Computed values

Crystal, Symmetry, System, Method, Result
Dy3TiBi5, P63/mcm, "U: 5, valence: 3", "r2SCAN+U, with Dy³⁺ and U = 5 eV", position of the highest filled 4f level by r2SCAN+U -5.7 eV; position of the lowest empty 4f level by r2SCAN+U 0.7 eV
Yb₂PdGe₆, "Amm2, No. 38", "U: 5, valence: 2", "r2SCAN+U, with Yb²⁺ and U = 5 eV", position of the highest filled 4f level by r2SCAN+U -0.8 eV
NaEuHf₂O₆, "Cmmm, No. 65", "U: 5, valence: 3", "r2SCAN+U, with Eu³⁺ and U = 5 eV", position of the highest filled 4f level by r2SCAN+U -5.2 eV; position of the lowest empty 4f level by r2SCAN+U 0.2 eV
GdTh₂O₅F, "P3̄m1, No. 164", "U: 5, valence: 3", "r2SCAN+U, with Gd³⁺ and U = 5 eV", position of the highest filled 4f level by r2SCAN+U -4.7 eV; position of the lowest empty 4f level by r2SCAN+U 6.9 eV
Yb₃O₄Cl, "P4/mmm, No. 123", "U: 5, valence: 3", "r2SCAN+U, with Yb³⁺ and U = 5 eV", position of the highest filled 4f level by r2SCAN+U -3.4 eV; position of the lowest empty 4f level by r2SCAN+U 1.8 eV
Gd₃Pd₆Si₄, "Cmmm, No. 65", "U: 5, valence: 3", "r2SCAN+U, with Gd³⁺ and U = 5 eV", position of the highest filled 4f level by r2SCAN+U -8.0 eV; position of the lowest empty 4f level by r2SCAN+U 3.5 eV
Ba2EuSbO6, Fm-3m, "U: 5, valence: 3", "r2SCAN+U, with Eu³⁺ and U = 5 eV", position of the highest filled 4f level by r2SCAN+U -3.1 eV; position of the lowest empty 4f level by r2SCAN+U 2.6 eV
europium fluorobromide (EuBrF), "P4/nmm, No. 129", "U: 5, valence: 2", "r2SCAN+U, with Eu²⁺ and U = 5 eV", position of the highest filled 4f level by r2SCAN+U 1.6 eV; position of the lowest empty 4f level by r2SCAN+U 12.4 eV
europium borate (EuBO₃), "R3̄c, No. 167", "U: 5, valence: 3", "r2SCAN+U, with Eu³⁺ and U = 5 eV", position of the highest filled 4f level by r2SCAN+U -3.9 eV; position of the lowest empty 4f level by r2SCAN+U 1.8 eV